Simulation summary

Q: What does r2SCAN+rVV10 give for the ligand transfer O* + NbCl5 → O-NbCl4* + Cl*, which hands Cl to a top Zn atom (originally bonded to 3 O) on bare wurtzite ZnO(10-10) (1.34 nm² cell)?
A: The r(Cl-Zn) at the TS, bond formed is 2.22 angstrom, the r(Nb-O) at the TS, bond formed is 1.84 angstrom, the niobium-chlorine distance in the transition-state geometry, for the bond that breaks is 3.33 angstrom and the minimum possible magnitude of the TS imaginary frequency is 84 cm^-1.

Q: What does r2SCAN+rVV10 give for a surface O atom (bonded to H, and to P of the adsorbate; donating an H bond to O; 2.2 Å above the adsorbate-free surface's top heavy atom) beside reacted PF5 (split into F4HOP (with OH from the slab, with no bond to the surface) and F (on Al)) on hydroxylated alpha-phase Al2O3 (0001) with 15.3 × 10¹⁴ bridging OH groups per cm² (coverage 0.73 per nm²) (remark: other products may be lower)?
A: The d(O–H) is 1.03 angstrom, the length of the O-P bond to the adsorbed species is 1.54 angstrom and the hydrogen-bond distance from the donated H to the O acceptor is 1.54 angstrom.

Task: estimate the binary-encounter-Bethe (BEB) theory on Hartree-Fock orbitals with an ωB97M-V threshold result for gaseous ReO2Me (name: methyldioxorhenium) (remark: not checked against measurements; Hartree-Fock's electronic state may differ from DFT's).
Answer: maximum total electron-impact ionization cross section 9.63 Å² and E(σ_max) for electron-impact ionization 87 eV

Task: estimate the rev-vdW-DF2 result for Mo((CH3)3CN) adsorbed on Si-terminated hexagonal MoSi2(10-11).
Answer: d_min(Mo–Si), adsorbate Mo to surface Si 2.36 angstrom, shortest Mo_ads–Mo_surf distance 2.60 angstrom, d_min(N–Si), adsorbate N to surface Si 1.83 angstrom, r_max(C–C), adsorbate-internal bonds 1.54 angstrom, Mo-N bond length of the adsorbed species 2.28 angstrom and C-N bond length of the adsorbed species 1.50 angstrom

Q: What does detailed balance with unit sticking on rev-vdW-DF2 give for SiH3N(C(CH3)(NCH(CH3)2))(CH(CH3)2) adsorbed on Si-terminated NiSi2(111) (remark: this method missed its lab check on binding energies)?
A: The log10 k_des(200 °C) in s⁻¹ is 11.9, the log10 k_des(300 °C) in s⁻¹ is 13.0 and the log10 k_des(400 °C) in s⁻¹ is 13.7.

Task: estimate the DFT (r2SCAN) result for Y–Ge co-doped polar o-phase HfO2 (Pca2_1) with Y on 12.5% and Ge on 6.25% of cation sites, compensated by vacancies on 3.12% of O sites (stress-free, one quasi-random Hf26Y4Ge2O62 cell) (remark: not checked against measurements).
Answer: cell length a 5.248 angstrom, lattice parameter b 5.076 angstrom and unit-cell edge c 5.109 angstrom

Q: What does rev-vdW-DF2 give for the band of the antisymmetric deformation of CH3 bonded to C (mixed with the scissor of CH2 bonded to C and N; 4 modes per cell) at the reacting site after the step O-H* + O-Hf(NEtMe)3* → (O)2Hf(NEtMe)2* + HNEtMe (earlier: Hf(NEtMe)4 binds at O-H and loses NEtMe as HNEtMe) on amorphous SiO2 with 4.1 OH per nm² (1.5 nm² cell) (remark: such values missed their lab check in r2SCAN+rVV10; one small patch, and a learned potential made the glass; the product may have lower forms)?
A: The harmonic vibrational frequency (intensity-weighted average) is 1441 cm^-1.

Q: What does HSE06 on r2SCAN geometries give for the recoil ejection of F from the surface of H-terminated Si(111) (initially one H per surface Si) with 7.8 H atoms per nm² replaced by F (kick along the outward normal to the F atom, which has 1 F-Si bond to the surface and is outermost, 1.15 nm² cell at 0 K) (remark: the same calculation in r2SCAN missed its lab check on differences between elements' cohesive energies)?
A: The energy cost of removing a neutral fluorine atom with all atomic positions fixed is 5.61 eV.

Q: What does DFT (r2SCAN) give for interstitial F diffusion in ScAl [Pm-3m] (at the highest saddle for diffusion in three dimensions, F next to 1 Al and 2 Sc)?
A: The lower F vibrational frequency ħω normal to the jump path in a rigid host lattice is 42 meV and the energy ħω of the higher of the two F modes transverse to the diffusion path (frozen lattice) is 51 meV.

Q: What does DFT (r2SCAN) give for a Si dangling bond (backed by two Si and one O) with added Cl near the interface of HfO2/SiO2 on Si(001) (0.6 Å into the Si from interface 1, the upper (001) face of Si against SiO2) (remark: one site in one model; the site was built around H, so may be tight; a lower structure may be missing; not checked against measurements)?
A: The chlorine binding energy (positive when bound, relative to the free atom) for a charge-conserving reaction at q = 0 is 3.98 eV, the binding energy referenced to a single Cl atom in vacuum (p-type limit with E_F at the Si VBM, positive for exothermic binding) is 3.87 eV, the chlorine binding energy referenced to the free atom for a Fermi level in the middle of the silicon band gap (positive when bound) is 3.98 eV and the binding energy referenced to a single Cl atom in vacuum (n-type limit with E_F at the Si CBM, positive for exothermic binding) is 3.98 eV.

Q: What does r2SCAN-D4/SMD//B3LYP-D4 give for the aqueous cleavage of the Si-O bond of Si(OSiH3)(OH)2-OSiH3 (a cluster model of SiO2) by HF (6 further explicit waters, etchant at 1 mol/L, associative path) (remark: this method missed its lab check; in ωB97M-V/SMD it lies below a neighboring minimum, so is no barrier from that side)?
A: The ΔG(TS3, Si–O cleavage) vs. separated reactants at 25 °C is 39.1 kJ/mol.

Q: What does RPBE on rescaled r2SCAN geometries give for a free-standing 0.67 nm thick (111) film of Ta [Im-3m] (7 atomic layers, 300 K, current along [10-1]) (remark: not checked against measurements; functionals differ widely on its moments)?
A: The ballistic-limit G/W is 5.89 G₀/nm, the ballistic conductance per unit cross-sectional area is 0.676 ×10¹⁵ S/m², the conductance per unit cross section relative to bulk in the ballistic limit is 0.401 and the CRTA conductivity divided by the bulk value at identical τ is 0.178.

Task: estimate the r2SCAN with HSE06 band edges result for a Mo_i center in bromellite (BeO) (remark: a lower state may be missing; an unsure finite-size correction).
Answer: zero-phonon energy for electron capture at a centre of charge +2 4.85 eV, reorganisation energy λ for electron capture by a centre of charge +2 1.17 eV, ⟨ħω⟩ (e⁻ capture, initial q = +2) 102 meV, lower limit of the Huang-Rhys parameter for electron capture at q = +2 11.4, classical electron capture barrier ΔE_b (initial charge +2) 2.89 eV and FWHM at 300 K of the luminescence from electron capture by a centre of charge +2 0.83 eV

Q: What does optB88-vdW//rev-vdW-DF2 give for the elementary step MoOCl* + * → MoCl* + O* on Mo5Si3(110) with Si termination (remark: this method puts whole depositions too far uphill)?
A: The reaction energy E_rxn, non-interacting separate adsorbates is -0.31 eV.

Q: What does transition-state theory on RPBE//r2SCAN+rVV10 give for the etch step (*Ge)2(*SiH)GeH + H2O(g) → (*Ge)2GeH(OH) + *SiH2 (H2O breaking the Ge-Si dimer bond) on Si0.5Ge0.5(100)-(2×1), with one H on each dimer atom (1.22 nm² cell) (remark: r2SCAN+rVV10 missed its lab check on barriers; one random arrangement of the alloy)?
A: The base-10 logarithm of the forward rate per unoccupied site in s⁻¹, from the gas at 1 Torr, 25 °C is -23.4, the base-10 logarithm of the forward rate per unoccupied site in s⁻¹, from the gas at 1 Torr, 250 °C is -12.1 and the base-10 logarithm of the forward rate per unoccupied site in s⁻¹, from the gas at 1 Torr, 600 °C is -5.9.

Q: What does hybrid DFT (HSE06) give for interstitial H in amorphous InGaZnO4 (cooled at 270 K/ps) (168-atom sample no. 5) (remark: a learned potential made the glass; not checked against measurements; the RPA puts such levels lower in energy)?
A: The +1/-1 charge-state transition level measured downward from the CBM (each charge at its preferred site, non-hydride configurations excluded at -1) is -0.63 eV and the trap depth below E_C of the (+1/-1) level, with the energetically preferred site taken for each charge is 0.02 eV.

Q: What does scalar-relativistic r2SCAN give for a pair of neutral Ga and Rh atoms in vacuum (lowest electronic state found, head-on collision, by centre-of-mass energy) (remark: not checked against measurements)?
A: The distance of closest approach at 1 eV is 1.731 angstrom, the distance of closest approach at 3 eV is 1.661 angstrom, the distance of closest approach at 10 eV is 1.517 angstrom, the distance of closest approach at 30 eV is 1.328 angstrom, the distance of closest approach at 100 eV is 1.083 angstrom and the distance of closest approach at 300 eV is 0.847 angstrom.

Q: What does DFT (r2SCAN) give for polar orthorhombic (Pca21) Hf0.5Zr0.5O2 with Al on 6.25% of the cation sites and compensating vacancies on 1.56% of the O sites ((111) film at -1% biaxial strain, one quasi-random Hf15Zr15Al2O63 cell, uniform polarization reversal with oxygen crossing the cation planes, through Pbcm) (remark: the same calculation in r2SCAN+rVV10 missed its lab check; real films switch at far lower fields)?
A: The E_c (intrinsic, max. path slope, forward) is 18.3 MV/cm and the intrinsic E_c from the steepest slope of the path (backward) is 15.5 MV/cm.

Task: estimate the PBE0-D3(BJ)//ωB97X-D3(BJ) result for the gas-phase DEA reaction WOCl4(OH2) + e⁻ → WCl4(OH2)⁻ + O (remark: not checked against measurements).
Answer: minimum energy thermochemically required for the reaction at 0 K 3.72 eV

Q: What does DFT (r2SCAN) give for a free-standing 1.51 nm diameter [2-1-10] nanowire of Ru [P63/mmc] (36 atoms per repeat) (remark: magnetic here, unlike the bulk, perhaps spuriously; functionals differ widely on its moments; its moments gain little, and may vanish with more k-points)?
A: The DOS at E_F is 1.11 states/(eV atom).

Task: estimate the r2SCAN ΔSCF on r2SCAN+rVV10 geometries result for a surface Ir atom (bonded to 9 Ir, and to C of the adsorbate; 1.2 Å below the adsorbate-free surface's top heavy atom; one of 2 alike) beside reacted dicobalt hexacarbonyl tert-butylacetylene (split into C10H10Co2O4 (on Ir), CO (on Ir and O) and CO2 (with O from the slab, with no bond to the surface)) on Ir(111) with one fcc-bound O atom per four top-layer Ir atoms (2×2 periodicity) (coverage 0.98 per nm²) (remark: its lab check passed, but had no case like this; other products may be lower).
Answer: iridium 4f7/2 electron binding energy below the Fermi level after calibration against a single experimental peak 60.53 eV, Ir 4f7/2 binding energy shift relative to the substrate peak -0.28 eV, Ir 4f7/2 initial-state shift vs. the substrate line -0.41 eV and ΔBE_final(Ir 4f7/2) vs. substrate peak 0.13 eV

Task: estimate the r2SCAN-D4//ωB97X-D3(BJ) result for the gas-phase reaction e + WOBr4 → WOBr3 + Br⁺ + 2e (remark: not checked against measurements).
Answer: minimum energy thermochemically required for the reaction at 0 K 14.18 eV

Task: estimate the rev-vdW-DF2 result for single Nb atom on freestanding 1H-NbS2 monolayer with an S divacancy formed by removing the top and bottom S atoms of one column (where it lands) (remark: the same calculation in r2SCAN+rVV10 missed its lab check).
Answer: absolute out-of-plane displacement from the sheet mid-plane 1.67 angstrom

Q: What does ωB97M-V//ωB97X-D3(BJ) give for the gas-phase dissociation Hf(NMe2)(OH)⁻ → Hf(OH) + NMe2⁻ (remark: not checked against measurements)?
A: The 0 K dissociation energy is 3.43 eV.

Q: What does ωB97M-V/SMD//B3LYP-D4 with 12 explicit outer waters give for the aqueous half-reaction [Cu(CH3O3S)(H2O)5]⁺ + e⁻ ⇌ [Cu(CH3O3S)(H2O)3] + 2 H2O (ligand, in any protonation state: methanesulfonate) (remark: the method's mean absolute error on like measurements is 0.19 V)?
A: The standard redox potential (vs. SHE) is 0.07 V.

Q: What does PBEsol on rescaled r2SCAN geometries give for the bound vacancy–nitrogen pair in Cu [Fm-3m] (remark: not checked against measurements)?
A: The log₁₀(N_vac/N_host) for a trapped N fraction of 0.5 at T = 100 °C is -6.2, the log₁₀(N_vac/N_host) for a trapped N fraction of 0.5 at T = 400 °C is -3.9 and the log₁₀(N_vac/N_host) for a trapped N fraction of 0.5 at T = 800 °C is -2.8.

Task: estimate the HSE06 (partly with r2SCAN force constants) + T-matrix and Boltzmann transport result for a Ni_Ga center in beta-Ga2O3 [C2/m] (octahedral Ga site, charge -1, 2 unpaired electrons, no free-carrier scattering, 1e20 defects/cm³) (remark: the same calculation in r2SCAN missed its lab check on dopants that give free carriers; the defect's scattering is probably a little low; leaves out scattering by the defect's spin or reorientation; the longest shear waves are probably too slow).
Answer: mode-averaged phonon-defect scattering rate at ν = 1 THz 0.041 ns⁻¹

Q: What does PBE0-D3(BJ)//ωB97X-D3(BJ) give for the gas-phase dissociative electron attachment e⁻ + C7F8 → C6F5 + CF3⁻ (parent molecule: octafluorotoluene) (remark: not checked against measurements)?
A: The minimum energy thermochemically required for the reaction at 0 K is 2.92 eV.

Q: What does r2SCAN+rVV10 give for one Mo adatom on a free-standing one-layer h-BN sheet with a single B vacancy whose 3 rim atoms are O in place of the host atoms (where it lands, in a periodic sheet of 71 atoms)?
A: The HOMO energy relative to the vacuum level on the atom's side is -3.90 eV and the LUMO energy referenced to vacuum at the atom-bearing face is -1.47 eV.

Q: What does DFT (r2SCAN) give for an O atom (neighbours Zn at 1.93 Å (which has 4 O), In at 2.08 Å (5 O), Zn at 2.12 Å (4 O), In at 2.24 Å (6 O); 2.93 Å from the defect) at an O vacancy (charge +2; the missing O was bonded to 1 In and 3 Zn; nearest metals Zn at 2.3 Å, Zn at 2.3 Å, Zn at 2.5 Å, In at 2.5 Å and Zn at 3.0 Å) in amorphous In-Zn mixed oxide with a molar In-to-Zn ratio of 1:1 (remark: such values missed their lab check; a learned potential made the glass)?
A: The ¹⁷O QCC (C_Q) is -3.33 MHz and the EFG tensor asymmetry is 0.45.

Q: What does rev-vdW-DF2//r2SCAN+rVV10 give for the reaction O-H* + Ru(EtCp)2 → O-Ru(EtCp)* + EtCpH (Ru(EtCp)2 = bis(ethylcyclopentadienyl)ruthenium) on W native oxide, modeled as a-WO3 with 4.1 OH/nm² (1.46 nm² cell) (remark: r2SCAN+rVV10 missed its lab check on barriers; a lower path may exist; one patch of a glass that a learned potential made)?
A: The activation barrier from the adsorbed state is 0.97 eV and the E_TS − E(separated reactants) is 0.00 eV.

Task: estimate the PBEsol (partly with r2SCAN force constants) + T-matrix and Boltzmann transport result for an Ag_Ga center in cubic GaAs (charge -2, no free-carrier scattering, 1e20 defects/cm³, 300 K, relaxation-time approximation) (remark: the same calculation in r2SCAN missed its lab check on dopants that give free carriers; the defect's scattering is probably a little low).
Answer: frequency below which phonons contribute 50% of κ_L 1.3 THz and phonon mean free path (MFP) at which cumulative κ reaches 50% of the total 140 nm